First-principles data

triclinic Nb48Si15Sb (P1, #1)
functional: r²SCAN
volume per atom: 17 Å^3/atom

orthorhombic Sc2Pt3Si2 (Pbam, #55)
functional: r²SCAN
shear modulus G: 98 GPa
tensile modulus: 249 GPa